First-principles data

We ran PBE0-D3(BJ)//ωB97X-D3(BJ) on gaseous TiMe (name: methyltitanium) (remark: the doublet is spin-contaminated, so the true gap may differ much) and found that its electronic energy of the doublet relative to the quartet is 0.46 eV. When the second intermediate in the aqueous cleavage of the Si-N bond of Si(NH2)2F-NHSiH3 (a cluster model of silicon nitride) by acetic acid (3 further explicit waters, etchant at 1 mol/L, associative path; at this point: adduct) is calculated with B3LYP-D4/C-PCM, the Si–N_LG distance (LG: leaving group) is 1.733 Å, the Si-O bond length (entering group) is 1.691 Å and the angle θ between the newly formed bond and the bond to the leaving group (LG) is 119 deg. We ran r2SCAN+rVV10 on a surface Ru atom (bonded to O and 9 Ru, and to 2 C and Cr of the adsorbate; 0.9 Å below the adsorbate-free surface's top heavy atom) beside reacted Cr(CO)6 (split into C5CrO5 (on Ru) and CO (on Ru)) on Ru(0001), with a quarter layer of O in hcp hollows (2×2) (coverage 0.99 per nm²) (remark: other products may be lower) and found that its r(Ru-O) is 2.05 Å, its smallest bonded Ru–Ru distance is 2.63 Å, its longest Ru–Ru bond length is 2.83 Å, its interatomic distance of the Ru-C bond (substrate to adsorbate) is 2.25 Å and its interatomic distance of the Ru-Cr bond (substrate to adsorbate) is 2.69 Å. When an N atom (bonded to 2 H and N, and to Rh of the surface; one of 2 alike) of intact adsorbed N2H4 on clean Rh(111) surface (adsorbed at an areal density of 1.01/nm²) is calculated with RPBE ΔSCF on r2SCAN+rVV10 geometries, the binding energy of the N 1s photoemission line (zero at the Fermi level, calibrated using one measured line) is 401.08 eV. We ran optB88-vdW//r2SCAN+rVV10 on Mo(C6H6)2 adsorbed on amorphous WO3 with 4.1 × 10¹⁴ OH/cm² (model of W native oxide) (supercell area of 1.46 nm²) (remark: not checked against measurements; a structure isn't fully relaxed; an electron probably moves on adsorption; may be too low, as electrons probably enter the slab's coarsely sampled conduction band; one patch of a glass that a learned potential made; the adsorbed molecule is an ion) and found that its energy of molecular adsorption, with negative values meaning bound is -1.57 eV. When Ag_2 on H-terminated Si(100)-(2×1), one H per dimer atom (prior to any reaction with the substrate) is calculated with DFT (PBEsol) (remark: the same calculation in r2SCAN+rVV10 missed its lab check), the energy of the heaped or upright form less the flat-lying form is 0.43 eV. When an O atom (bonded to 1 In and 3 Zn; 3.67 Å from the defect) at an O vacancy (charge +2; the missing O was bonded to 3 In; nearest metals In at 2.3 Å, In at 2.6 Å, In at 2.6 Å, Zn at 2.9 Å and In at 2.9 Å) in amorphous In-Ga-Zn oxide (In:Ga:Zn = 5:1:3) is calculated with r2SCAN meta-GGA (remark: such values missed their lab check; a learned potential made the glass), the ¹⁷O NMR quadrupolar coupling parameter C_Q is 3.04 MHz and the quadrupole asymmetry parameter η is 0.47. We ran r2SCAN+rVV10//rev-vdW-DF2 on the reaction Al(CH3)Cl2* → Al(CH3)Cl* + Cl* on Mo(111) (remark: the same calculation in rev-vdW-DF2 missed its lab check) and found that its activation energy from the adsorbed reactant is 0.26 eV and its TS energy vs. gas-phase reactant is -3.76 eV. When a shorted capacitor of tetragonal (P4mm) BaTiO3 (001) between Al(001) electrodes (17 cation planes thick, ending in BaO, fcc Al strained to fit the film, abrupt single-domain model, planes counted from the interface that the polarization points away from) is calculated with r2SCAN+rVV10 (remark: not checked against measurements; an electrode reconstructed), the out-of-plane polar cation–anion displacement δz in cation plane 13 is -0.09 Å, the out-of-plane polar cation–anion displacement δz in cation plane 14 is -0.15 Å, the out-of-plane polar cation–anion displacement δz in cation plane 15 is -0.16 Å, the out-of-plane polar cation–anion displacement δz in cation plane 16 is -0.20 Å and the out-of-plane polar cation–anion displacement δz in cation plane 17 is -0.53 Å. We ran HSE06 on r2SCAN geometries on an In atom (bonded to 5 O and 1 H; to 5 O without the defect; 1.87 Å from the defect) at interstitial H (charge -1; as H on metal; nearest metals In at 1.8 Å, In at 1.9 Å, Zn at 2.2 Å, Zn at 2.9 Å and Zn at 3.2 Å) in amorphous In-Ga-Zn-O (In:Ga:Zn = 1:1:2) (remark: such values missed their lab check, which had only other elements; a learned potential made the glass; usually not the lowest form at this charge; includes a lasting rearrangement of the glass) and found that its C_Q (e²qQ/h) of ¹¹⁵In is -129 MHz. When CHNCH(ads) → HCN(ads) + CH(ads) on mixed-terminated (Al/Ir) IrAl(110) is calculated with r2SCAN+rVV10//rev-vdW-DF2 (remark: the same calculation in rev-vdW-DF2 missed its lab check), the activation energy from the adsorbed reactant is 1.49 eV. We ran r2SCAN meta-GGA on La,Ge-codoped polar orthorhombic (Pca2_1) ZrO2 with La on 6.25% and Ge on 3.12% of the cation sites and compensating vacancies on 1.56% of the O sites (cell and ions relaxed to zero stress, single Zr29La2GeO63 SQS cell) and found that its one third of the trace of the static dielectric tensor at fixed strain is 29.3, its long-axis (a) static dielectric constant, strain-clamped is 24.7, its constant-strain static dielectric constant, b-axis component is 29.8 and its static dielectric constant along the polar c axis at fixed strain is 33.3.